DFT results

transition-state theory on optB88-vdW//r2SCAN+rVV10 predicts that the reaction [C5H7O2]* + WF6 → F* + [C5H7O2]WF5* at a full inhibitor layer of acetylacetone (enol) (bound by Hacac → C5H7O2* + ½ H2; 2.7 per nm²) on bare W(110) slab (1.48 nm² cell, gas at 10 Pa) (remark: not checked against measurements; the adsorbed precursor is ionized, so this holds only at about one per cell; the product can fall back, so it assumes a further step that takes 1 s; with estimated vibrations) has a log10 of the net rate per site in s⁻¹ at 250 °C, for this reaction in the absence of competing ones of -11.7, a log10 of the net rate per site in s⁻¹ at 400 °C, for this reaction in the absence of competing ones of -12.0 and a log10 of the net rate per site in s⁻¹ at 550 °C, for this reaction in the absence of competing ones of -12.1.